Calculated properties

| Compound | Symmetry | System | Functional | Result |
|---|---|---|---|---|
| rock-salt TiC | Fm-3m | at 10 GPa | rSCAN | density of states within about 0.2 eV of the Fermi level 0.128 states/eV per atom |
| monoclinic Ta3HfSi2Ge2 | Pm, no. 6 | P = 3 GPa | PBEsol | density of states within about 0.2 eV of the Fermi level 0.547 states/eV per atom |
| monoclinic PtW3 | P2/m, no. 10 | - | PBE | density of states within about 0.2 eV of the Fermi level 0.762 states/eV per atom |
| hexagonal YSi2 (yttrium disilicide) | P6/mmm, no. 191 | under biaxial strain of +2% in the (0001) plane | rSCAN | density of states within about 0.2 eV of the Fermi level 0.585 states/eV per atom; energy relative to the unstrained cell 8.031 meV/atom; mean in-plane stress, positive in tension 3.560 GPa |
| C54-titanium disilicide | - | under biaxial strain of +2% in the (001) plane | PBEsol | density of states within about 0.2 eV of the Fermi level 0.363 states/eV per atom; energy relative to the unstrained cell 10.71 meV/atom; mean in-plane stress, positive in tension 6.096 GPa |
| tetragonal Sn2Ag3Zr3 | P4mm, no. 99 | - | PBE | density of states within about 0.2 eV of the Fermi level 0.406 states/eV per atom |
| tetragonal NiMnBa2O6 | P4/mmm, no. 123 | - | PBE | density of states within about 0.2 eV of the Fermi level 0.943 states/eV per atom; spin polarisation near the Fermi level 1.03 %; largest spin moment on one atom 2.378 μB |
| orthorhombic Al2NiLa | Cmmm, no. 65 | - | PBEsol | density of states within about 0.2 eV of the Fermi level 0.784 states/eV per atom; shear modulus (Hill average) 44.97 GPa; Young's modulus (Hill average) 115.1 GPa |
| tetragonal WSeO6 | P4/mmm, no. 123 | using the WMoO6 cell parameters | PBEsol | density of states within about 0.2 eV of the Fermi level 0.537 states/eV per atom |
| trigonal ZrCu2P2 | P-3m1, no. 164 | +2.4% [0001] uniaxial strain, lateral dimensions fixed | LDA | density of states within about 0.2 eV of the Fermi level 0.150 states/eV per atom; energy relative to the unstrained cell 6.567 meV/atom; uniaxial stress, positive in tension 5.782 GPa |
| rhombohedral Ga2Pt4CuRe | R-3m, no. 166 | - | r2SCAN | density of states within about 0.2 eV of the Fermi level 0.471 states/eV per atom; spin polarisation near the Fermi level -1.76 % |
| hexagonal SbTaP2I2 | P-6m2, no. 187 | using the SbTaAs2I2 cell parameters | r2SCAN+rVV10 | density of states within about 0.2 eV of the Fermi level 0.490 states/eV per atom |